DFT results

Formula & System & Functional & Remark & Result \\
\hline
amorphous In-Ga-Zn-O (In:Ga:Zn = 1:1:2) & O atom (bonded to 1 In, 1 Ga and 1 Zn; 3.93 Å from the defect) at interstitial H (charge -1; as a hydroxyl; nearest metals Zn at 2.6 Å, Zn at 2.6 Å, Ga at 2.6 Å, Ga at 2.6 Å and In at 2.9 Å) & LAK on r²SCAN geometries & such values missed their lab check; a learned potential made the glass; metals trap two of the electrons, and in HSE06 such forms are almost never as stable as charge +1; includes a lasting rearrangement of the glass; the sign means little, as η is near 1 & ¹⁷O C_Q -3.28 MHz \\
InGaZnO$_4$ in the amorphous phase & O atom (bonded to 2 In and 2 Ga; 3.80 Å from the defect) at interstitial H (charge -1; as H on metal; nearest metals Ga at 1.9 Å, In at 1.9 Å, Ga at 3.2 Å, Ga at 3.2 Å and Ga at 3.4 Å) & r2SCAN & such values missed their lab check; a learned potential made the glass; usually not the lowest form at this charge; includes a lasting rearrangement of the glass & ¹⁷O C_Q 2.70 MHz; EFG asymmetry parameter η 0.32 \\
amorphous Ga2O3 & O atom (bonded to 3 Ga; 2.65 Å from the defect) (the higher in coupling of 2 such) at interstitial H (charge -1; as H on metal; nearest metals Ga at 1.6 Å, Ga at 2.8 Å, Ga at 2.9 Å, Ga at 3.0 Å and Ga at 3.2 Å) & LAK on r²SCAN geometries & such values missed their lab check; a learned potential made the glass; usually not the lowest form at this charge & ¹⁷O C_Q 5.96 MHz \\
amorphous In-Ga-Zn-O (In:Ga:Zn = 5:1:3) & O atom (bonded to 3 In and 1 Zn; 3.40 Å from the defect) at an O vacancy (charge +2; the missing O was bonded to 3 In; nearest metals In at 2.3 Å, In at 2.6 Å, In at 2.6 Å, Zn at 2.9 Å and In at 2.9 Å) & HSE06 on r²SCAN geometries & such values missed their lab check; a learned potential made the glass & ¹⁷O C_Q -2.50 MHz \\